Computed values

Task: estimate the LAK result for Al$_5$GaSb$_2$As$_4$ (Pmm2, #25) (remark: doubtful: it includes the strain energy of another functional's geometry).
Answer: mixing energy relative to GaAl$_5$As$_6$ and GaAl$_5$Sb$_6$ in the Pmm2 structure 24.07 meV/atom